DFT-PBEsol gives ZnGeN2 in R3m, rhombohedral (+0.8% biaxial strain parallel to (0001)) a lowest Γ-point phonon frequency excluding acoustic modes (imaginary reported as negative) of 121.4 1/cm.
PET-OMat-S (machine-learned potential) predicts that ordered W0.75Mo0.25Ge0.25Si1.75 in Pm, monoclinic has a lowest Γ-point phonon frequency excluding acoustic modes (imaginary reported as negative) of 133.0 1/cm.
r2SCAN+D3(BJ) gives PI3 in P6_3, hexagonal a lowest Γ-point phonon frequency excluding acoustic modes (imaginary reported as negative) of 29.84 1/cm.
MACE-MPA-0+D3(BJ) (machine-learned potential) predicts that GaAlSb2 in P-4m2 has a lowest Γ-point phonon frequency excluding acoustic modes (imaginary reported as negative) of 59.44 1/cm.
PET-MAD-S 1.6 (machine-learned potential) predicts that gamma-CuBr in F-43m (+1.6% uniaxial strain along [110]) has a lowest Γ-point phonon frequency excluding acoustic modes (imaginary reported as negative) of 132.5 1/cm.
DFT-PBE gives SnTaS2 in P6_3/mmc, hexagonal a lowest Γ-point phonon frequency excluding acoustic modes (imaginary reported as negative) of 17.73 1/cm.
Measurements on Zr0.5Ti0.5O2 (Pbcn) find a refractive index of 2.2 (film, at 500 nm). DFT-r2SCAN gives ordered Zr0.5Ti0.5O2 in Pmma, orthorhombic ((001) plane strained biaxially by -4.5%, remaining dimensions unchanged) a lowest Γ-point phonon frequency excluding acoustic modes (imaginary reported as negative) of -178.5 1/cm, a mean high-frequency relative permittivity of 4.942 and a direction-averaged n(0) of 2.223.
DFT-PBE predicts that fluorite-type CoSi2 (+2% uniaxial strain parallel to [111]) has a lowest Γ-point phonon frequency excluding acoustic modes (imaginary reported as negative) of 310.2 1/cm.
MACE-MPA-0 (machine-learned potential) predicts that Ni2PtIrSi4 in Pm, monoclinic has a lowest Γ-point phonon frequency excluding acoustic modes (imaginary reported as negative) of 78.62 1/cm.
GFN1-xTB (tight binding) predicts that WMoSe4 in P-6m2 has a lowest Γ-point phonon frequency excluding acoustic modes (imaginary reported as negative) of 20.23 1/cm.
WC predicts that HfKCsF6 in P3m1, trigonal has a lowest Γ-point phonon frequency excluding acoustic modes (imaginary reported as negative) of -30.87 1/cm.
DFT-PBEsol gives GaIn2PSb2 in I-4m2, tetragonal (-1% uniaxial strain parallel to [001]) a lowest Γ-point phonon frequency excluding acoustic modes (imaginary reported as negative) of 42.63 1/cm.
DFT-PBE gives Ba2GaTaO6 in P4/mmm a lowest Γ-point phonon frequency excluding acoustic modes (imaginary reported as negative) of 76.95 1/cm, a mean high-frequency relative permittivity of 5.142 and a direction-averaged n(0) of 2.268.
PET-MAD-S 1.6+D3(BJ) (machine-learned potential) predicts that ZrS2 in P-3m1, trigonal has a lowest Γ-point phonon frequency excluding acoustic modes (imaginary reported as negative) of 174.2 1/cm.
PET-MAD-S 1.6 (machine-learned potential) gives TaSi7C8 in R3m a lowest Γ-point phonon frequency excluding acoustic modes (imaginary reported as negative) of 71.97 1/cm.
DFT-PBEsol predicts that SnNi in Pnma, orthorhombic (-1.5% uniaxial strain parallel to [001]) has a lowest Γ-point phonon frequency excluding acoustic modes (imaginary reported as negative) of 88.63 1/cm.
SevenNet-l3i5 (machine-learned potential) gives Nb2TaSbO10 in P4mm, tetragonal a lowest Γ-point phonon frequency excluding acoustic modes (imaginary reported as negative) of -176.1 1/cm.
PBE+D3(BJ) gives 2H-WSe2 in P63/mmc a lowest Γ-point phonon frequency excluding acoustic modes (imaginary reported as negative) of 26.55 1/cm.
revPBE gives tetragonal WSi2 (+2.4% uniaxial strain parallel to [110]) a lowest Γ-point phonon frequency excluding acoustic modes (imaginary reported as negative) of 214.6 1/cm.
PET-OMat-S (machine-learned potential) predicts that PdFe in P3m1, trigonal has a lowest Γ-point phonon frequency excluding acoustic modes (imaginary reported as negative) of -68.81 1/cm.
MACE-MPA-0+D3(BJ) (machine-learned potential) gives a sheet of WMoS4 (+0.5% biaxial strain in its plane) a lowest Γ-point phonon frequency excluding acoustic modes (imaginary reported as negative) of 129.5 1/cm.
MACE-MPA-0 (machine-learned potential) predicts that AlCuNi in I-4m2, tetragonal has a lowest Γ-point phonon frequency excluding acoustic modes (imaginary reported as negative) of 175.4 1/cm.
SevenNet-0 (machine-learned potential) predicts that Nb2Ti2HfN5 in R3m, rhombohedral has a lowest Γ-point phonon frequency excluding acoustic modes (imaginary reported as negative) of 80.91 1/cm.
MACE-MPA-0 (machine-learned potential) gives PdCo3GeSi3 in R3, rhombohedral a lowest Γ-point phonon frequency excluding acoustic modes (imaginary reported as negative) of 111.9 1/cm.
PET-MAD-S 1.6 (machine-learned potential) predicts that Au4NF in P-43m, cubic (at a pressure of 10 GPa) has a lowest Γ-point phonon frequency excluding acoustic modes (imaginary reported as negative) of 17.09 1/cm.
DFT-PBE gives ScInGa2O6 in R3 a lowest Γ-point phonon frequency excluding acoustic modes (imaginary reported as negative) of 141.1 1/cm, a mean high-frequency relative permittivity of 4.705, a direction-averaged n(0) of 2.169 and a birefringence n_∥ − n_⊥ relative to the optic axis of -0.046.
MACE-MPA-0 (machine-learned potential) gives FeZrBC in P4mm, tetragonal a lowest Γ-point phonon frequency excluding acoustic modes (imaginary reported as negative) of 75.43 1/cm.
PET-OMAD-S+D3(BJ) (machine-learned potential) predicts that HfSi5C6 in P3m1, trigonal has a lowest Γ-point phonon frequency excluding acoustic modes (imaginary reported as negative) of -87.92 1/cm.
DFT-PBEsol predicts that a sheet of BiSbS3 (+2.4% biaxial strain in its plane) has a lowest Γ-point phonon frequency excluding acoustic modes (imaginary reported as negative) of 45.27 1/cm.
MACE-MPA-0+D3(BJ) (machine-learned potential) gives HfSSe in P3m1 (+1% biaxial strain in the (0001) plane) a lowest Γ-point phonon frequency excluding acoustic modes (imaginary reported as negative) of 123.9 1/cm.
DFT-PBEsol gives GaInSe3 in R32, rhombohedral a lowest Γ-point phonon frequency excluding acoustic modes (imaginary reported as negative) of 45.62 1/cm.
PBE+D3 predicts that Sb2STe2 in R3m, rhombohedral (at a pressure of 6 GPa) has a lowest Γ-point phonon frequency excluding acoustic modes (imaginary reported as negative) of 64.51 1/cm.